When the yttrium aluminum fluoride YAlF6 (space group R-3m) is calculated with r2SCAN, the ΔHf is -3.8 eV/atom. We ran r2SCAN on intermetallic Pa9Sc (space group P4/nmm) and found that its ΔHf is 0.0 eV/atom. When CaZnO2 (space group Pnma) is calculated with r2SCAN, the ΔHf is -2.4 eV/atom. When Rh5AuGa4 (space group P4/mmm) is calculated with PBEsol, the ΔHf is -0.6 eV/atom. When the barium magnesium fluoride BaMg2F6 (space group C2/m) is calculated with r2SCAN, the ΔHf is -3.9 eV/atom. We ran BEEF-vdW on intermetallic BaPd5 (space group P6/mmm) and found that its ΔHf is -0.4 eV/atom. When intermetallic Ba4IrPt3 (space group P-3m1) is calculated with r2SCAN, the ΔHf is -0.7 eV/atom. When the bismuth cadmium oxide Bi2CdO6 (space group P-31m) is calculated with r2SCAN, the ΔHf is -1.0 eV/atom. When the zirconium ruthenium palladium phosphide Zr2RuPdP2 (space group P21/m) is calculated with r2SCAN, the ΔHf is -1.2 eV/atom. We ran r2SCAN on intermetallic Tb5Ni2Bi (space group I4/mcm) and found that its ΔHf is -0.5 eV/atom. We ran r2SCAN on layered perovskite RbLaNb2O7 (space group Imma) and found that its ΔHf is -3.1 eV/atom. We ran r2SCAN+rVV10 on BaBe2O3 (space group R3) and found that its ΔHf is -3.0 eV/atom. When anti-NiAs-type NbN is calculated with PBE, the ΔHf is -1.1 eV/atom. Measurements on NbN (phase not stated) find a formation enthalpy of -56.2 kcal/mol, or -1.22 eV/atom (298 K). When the potassium lutetium copper sulfide K3Lu2Cu3S6 (space group C2/m) is calculated with r2SCAN, the ΔHf is -1.5 eV/atom. We ran r2SCAN+rVV10 on GaAlAsP (space group P3m1) and found that its ΔHf is -0.5 eV/atom. We ran PBE on ThIr2B2 (space group Fddd) and found that its ΔHf is -0.7 eV/atom.